Computed values

We ran r2SCAN on S at the Σ11 (113)[1-10] symmetric tilt grain boundary of fcc Ag (Ag substitutional site, 2.5 Å off the boundary plane, 1 solute/0.70 nm²) (remark: this method missed its lab check) and found that its segregation energy ΔE_seg from a bulk Ag substitutional site (negative if bound) is 0.06 eV.